Simulation summary

r2SCAN meta-GGA run on BeCd5S3Te3 (Cm) finished: avg. distance from Cd to its 4 NNs = 2.693 angstrom
r2SCAN meta-GGA run on ordered Cd0.5Hg0.5S (Cmmm) finished: avg. distance from Cd to its 4 NNs = 2.555 angstrom
r2SCAN meta-GGA run on Hg3CdTe4 (Pc) finished: avg. distance from Cd to its 4 NNs = 2.843 angstrom